| Formula | Case | Functional | Remark | Ground-state partial charge on F from Bader analysis [e] | Bader charge on F in the core-hole state, including the charge of the hole [e] | Extra electrons in the adsorbate's Bader volumes with the core hole relative to the ground state (overestimate of charge transfer) |
|---|---|---|---|---|---|---|
| F-terminated amorphous HfO₂ (6.7 F nm⁻²) | F atom (bonded to B) of intact adsorbed BF3, adsorption density 0.84 nm⁻² | r²SCAN on r²SCAN+rVV10 geometries | one small patch, and a learned potential made the glass; the surface is metastable, as it has a lower form | -0.83 | 0.01 | 0.14 |